formula & space group & case & theory & remark & initial-state As 3d core-level binding-energy shift relative to the perfect crystal, averaged over 12 atoms 4.1 Å from the defect center [eV] \\
\hline
zinc-blende aluminum arsenide & F-43m, no. 216 & Te_As, charge state +1 & r²SCAN & such values missed their lab check; one k-point can split like atoms by about 0.3 eV & 0.35 \\